Computed values

Crystal & System & Functional & Remark & log10 of the rate constant in s⁻¹ at 400 °C & log10 of the rate constant in s⁻¹ at 550 °C & log10 of the rate constant in s⁻¹ at 700 °C \\
\hline
GaAs (110) surface, otherwise clean & reaction H* + H* → H2(g) (recombinative desorption) at two top atoms that surface each other across a trough (Ga-H and As-H), cell cross-section 1.35 nm² parallel to the surface & transition-state theory on RPBE//r²SCAN+rVV10 & r2SCAN+rVV10 missed its lab check on barriers & 9.3 & 10.0 & 10.4 \\